Formula, Space group, Method, Remark, E_f [eV per atom]
AgGeBi, P3m1, PET-OMat-S (machine-learned potential), -, 0.23
TiFe3CoAu, R3m, r²SCAN+rVV10, doubtful, -0.15